monoclinic B2NAs (C2/m, no. 12), C replacing N, 12.5% C
functional: PBEsol+D3(BJ)
near-Fermi-level density of states (DOS, window half-width ≈ 0.4 eV): 0.155 states/eV per atom

delta′-LiAl3 (Pm-3m, no. 221), (111) face, 7.0 Å film
functional: r²SCAN
surface energy σ: 0.84 J/m2